Measurements on MgGeO3 (phase not stated) find a formation enthalpy of -1208.3 kJ/mol (298 K). At the MACE-MPA-0+D3(BJ) (machine-learned potential) level, ilmenite-type MgGeO3 (R-3) shows a formation energy per atom of -2.4 eV per atom.
According to HSE06 hybrid DFT, Co2AgCu (I-4m2) (remark: doubtful: it includes the strain energy of another functional's geometry) has a formation energy per atom of 0.1 eV per atom.
At the LAK level, CaCu2O3 (Pmmn) (-1.5% strain applied along the [100] axis) shows a N(E) within ~0.4 eV of E_F of 0.279 states/eV per atom.
At the BEEF-vdW level, MnIr2Sn4 (R-3m) (remark: not the ground state) shows a N(E) within ~0.2 eV of E_F of 0.443 states/eV per atom, a spin polarisation of the electronic states near the Fermi level of -17.14 % and a largest local magnetic moment (spin contribution) of 3.594 μ_B.